InSb (Cmcm) (under biaxial strain of +2% in the (100) plane) was studied in DFT (PBEsol), where its electronic density of states near the Fermi level (within about 0.4 eV) equals 0.391 states/eV per atom and its direction-averaged in-plane stress σip (positive for tension) equals 2.008 GPa. Pb7S3Se3Te (R3m) (-2% biaxial strain in the (0001) plane) was studied in vdW-DF, where its calculated bandgap equals 0.35 eV.